1. amorphous hydrogenated silicon carbide (a-SiC:H) containing 42 at.% hydrogen (Si₄₀C₄₄H₆₀ model), reaction Si-CH3 + H2 → Si-H + CH4 of one molecule with one Si-CH3 bond, at one 1.88 Å bond picked as typical, with the attacked Si bonded to 4 C, and the leaving C to 3 H and 1 Si at angles of 106°, 108° and 120° to the bond: r²SCAN+rVV10 (remark: not checked against measurements; the glass is a bond-switching model) energy of the molecule beside the bond before it reacts (relative to the free gas and the empty glass) 0.13 eV